Simulation summary

Ca-Au-Ga-Al compound CaAu2GaAl (space group I-4m2, no. 119) by r2SCAN => spectral reflectance R(λ) at 450 nm 59 %, spectral reflectance R(λ) at 550 nm 67 %, spectral reflectance R(λ) at 633 nm 70 %, spectral reflectance R(λ) at 650 nm 71 %